First-principles data

formula  symmetry  system  theory  remark  result
Si(nPr)Cl3 adsorbed on bare Cu2O(111)  -  coverage 0.81 per nm², reacted: split into SiC3H7Cl2 (on Cu and O) and Cl (on Cu), 1 Si-Cl bond opened  r2SCAN+rVV10  not checked against measurements; other products may be lower  reaction energy for chemisorption from the gas, with reaction at the surface (negative = exothermic) -2.68 eV
melt-quenched amorphous InGaZnO<sub>4</sub> (quench rate 270 K/ps)  -  In atom (neighbours O at 2.01, 2.13, 2.15 and 2.20 Å; H at 1.88 Å; nearest metal Ga at 3.07 Å; 1.88 Å from the defect) at an O vacancy holding one H (charge -1; as H on metal; the missing O was bonded to 2 In and 1 Zn; nearest metals In at 1.9 Å, In at 2.0 Å, In at 2.6 Å, Ga at 3.2 Å and Ga at 3.3 Å)  HSE06 on r2SCAN geometries  such values missed their lab check, which had only other elements; a learned potential made the glass; metals trap two of the electrons, and in HSE06 such forms are almost never as stable as charge +1; includes a lasting rearrangement of the glass  quadrupole coupling constant C_Q of ¹¹⁵In -232 MHz; EFG asymmetry parameter η 0.61
NiAl intermetallic  Pm-3m, No. 221  -  RPBE on rescaled r2SCAN geometries  not checked against measurements  ballistic conductance per cross-sectional area of the bulk crystal for [1-10] transport at 300 K 0.997 ×10¹⁵ S/m²
Mo<sub>3</sub>Al<sub>8</sub> intermetallic  C2/m, No. 12  -  rev-vdW-DF2  -  maximum phonon frequency without LO-TO splitting 421 cm-1; E<sub>ZPE</sub> 0.048 eV atom⁻¹; phonon entropy at 298 K per mole of formula units 249.4 J/(mol K)